Simulation summary

DFT-r2SCAN gives Al3MgSr2 [R-3m, rhombohedral] an ε″ (interband, 3 eV) of 8.9 and an ε″ (interband, 5 eV) of 4.0.
r2SCAN+rVV10 gives InKTe2 [I4/mcm, tetragonal] an ab-plane hole mass of 0.56 mₑ and a c-axis hole effective mass of 1.2 mₑ.